Calculated properties

CH3/Al-terminated θ-CuAl2(001) with 2.2 hfac nm⁻² preadsorbed, 1.83 nm² cell, hfac: hexafluoroacetylacetonate / r2SCAN+rVV10//rev-vdW-DF2 (remark: the same calculation in rev-vdW-DF2 missed its lab check on clean surfaces; the surface itself rearranges; the layer rearranges into a lower form than its reference; the search may have missed a lower arrangement of the layer; the clean surface's cell may differ in width) / adsorption energy difference from the bare surface (positive if weaker): 0.05 eV
SiH3 adsorbate on tetragonal WSi2(112) (Si termination) precovered with CH3 at 4.8 nm⁻², cell cross-section 1.24 nm^2 / rev-vdW-DF2 (remark: this method missed its lab check on clean surfaces; an adsorbed state may be short-lived) / adsorption energy difference from the bare surface (positive if weaker): 0.73 eV
Ru(CO)4 adsorbed on Ru/Si-terminated CsCl-type RuSi(110) precovered with 6.2 CH3 per nm², 0.97 nm² cell / RPBE//rev-vdW-DF2 (remark: the same calculation in rev-vdW-DF2 missed its lab check on clean surfaces; the surface itself rearranges; an adsorbed state may be short-lived; it may split as it lands) / adsorption energy difference from the bare surface (positive if weaker): 1.82 eV
H2O on Ru(0001) in the presence of preadsorbed acac (2.5 ligands/nm²), 1.59 nm² cell, acac: acetylacetonate / optB88-vdW//rev-vdW-DF2 (remark: the same calculation in rev-vdW-DF2 missed its lab check on clean surfaces; the clean surface's cell may differ in width) / adsorption energy difference from the bare surface (positive if weaker): -0.64 eV
IrCl(CO)3_ad on the IrAl(110) facet terminated by both Al and Ir and already bearing H adatoms at an areal density of 7.8 nm⁻², cell cross-section 1.02 nm^2 / r2SCAN+rVV10//rev-vdW-DF2 (remark: the same calculation in rev-vdW-DF2 missed its lab check on clean surfaces; a bond is so stretched that an adsorbate may be little more than its pieces; an adsorbed state may be short-lived; it may split as it lands) / adsorption energy difference from the bare surface (positive if weaker): -0.22 eV
H2* on I-precovered Mo(321), 6.3 I nm⁻², cell cross-section 1.11 nm^2 / optB88-vdW//rev-vdW-DF2 (remark: the same calculation in rev-vdW-DF2 missed its lab check on clean surfaces; an adsorbed state may be short-lived; it may split as it lands; it binds differently on the clean surface) / adsorption energy difference from the bare surface (positive if weaker): 0.34 eV
Ti(N(CH3)2)3Cp adsorbed on Si-terminated C54-TiSi2(111) precovered with 3.3 N(CH3)2 per nm², cell cross-section 1.82 nm^2 / r2SCAN+rVV10//rev-vdW-DF2 (remark: the same calculation in rev-vdW-DF2 missed its lab check on clean surfaces; it binds differently on the clean surface) / adsorption energy difference from the bare surface (positive if weaker): 0.60 eV
CH3-precovered Ir(111) (5.8 CH3 per nm²) with adsorbed IrCl(CO)3, cell cross-section 1.03 nm^2 / RPBE//rev-vdW-DF2 (remark: the same calculation in rev-vdW-DF2 missed its lab check on clean surfaces; an adsorbed state may be short-lived; it may split as it lands) / adsorption energy difference from the bare surface (positive if weaker): 1.85 eV